First-principles data

Crystal; Space group; Theory; Remark; Enthalpy of formation [eV atom⁻¹]; experiment
Sc3AuGa3Si2; P-62m; r2SCAN-L; -; -0.56; -
SrAl2S2Se2; Cccm; r2SCAN meta-GGA; -; -1.59; -
NaRb2TlF6; R-3; r2SCAN+rVV10; -; -2.71; -
Cs2Ac2Se3S; Pm; r2SCAN meta-GGA; -; -2.13; -
Hf2TiSe5S; Cm; r2SCAN+D3(BJ); -; -1.50; -
CsZnAgSe2; Cmme; N12; -; -0.66; -
Hf2PtNi; Amm2; MS0; doubtful: it includes the strain energy of another functional's geometry; -0.86; -
Ga2AlAsSb2; P3m1; AM05; doubtful: it includes the strain energy of another functional's geometry; -0.16; -
NbPtIn; F-43m; r2SCAN meta-GGA; -; -0.56; -
TiMoNi; I4mm; SevenNet-0 (machine-learned potential); -; -0.28; -
TaFeCoSi; F-43m; HSE06 hybrid DFT; -; -0.31; -
Zr2CoNi; P21/m; r2SCAN+rVV10; -; -0.34; -
TiZnRhGa; I-4m2; SOGGA; -; -0.55; -
gallium(III) telluride; Cc; HSE06 hybrid DFT; doubtful: it includes the strain energy of another functional's geometry; -0.41; Ga2Te3 (F-43m): formation enthalpy = -193 kJ/mol, or -0.40006 eV/atom (298 K, calorimetry)
Hf2InN; R3m; PET-OMat-S (machine-learned potential); -; -1.04; -
LaY2NO2; P-3m1; DFT (PBEsol); -; -2.66; -
BaMoAsO6; P312; DFT (PBEsol); doubtful; -2.06; -
Ti2CuIn; P4/mmm; DFT (PBEsol); -; -0.12; -
CaPbSe2; R-3m; DFT (PBEsol); -; -1.27; -
VSbO5; C2/c; HSE06 hybrid DFT; -; -1.86; -
CsMg4P2As; P4/mmm; LAK; -; -0.76; -
Hf2ZrSe4Te2; P3m1; HSE06+D3(BJ); doubtful: it includes the strain energy of another functional's geometry; -1.34; -
Ba2CuZnO4; P4/mmm; vdW-DF-cx; doubtful: it includes the strain energy of another functional's geometry; -2.05; -
HgN2; C2/m; RPA@r2SCAN; doubtful: it includes the strain energy of another functional's geometry; 0.06; -
CaAl2Te4; Cccm; DFT (PBEsol); -; -0.76; -
Hf4Sn2Bi5Sb; Fmm2; HSE06 hybrid DFT; -; -0.22; -
FeB-type HfSi; Pnma; AM05; -; -0.93; formation enthalpy = -34 kcal/mol (298 K, listed as formation energy)
Rb2MgI2Cl2; I4/mmm; DFT-LDA; doubtful: it includes the strain energy of another functional's geometry; -1.77; -
Ca2AuO2Br; R-3m; r2SCAN meta-GGA; -; -2.30; -
HfPdAgSi2; I-4m2; LAK; -; -0.24; -
KNaCd2Bi2; P4mm; AM05; -; -0.25; -
InGa2As3; C222_1; r2SCAN meta-GGA; -; -0.42; -